r²SCAN gives a Rh3BSn(101) slab (P4/mbm, tetragonal) (film thickness 10.2 Å) a surface energy of 2.1 J/m².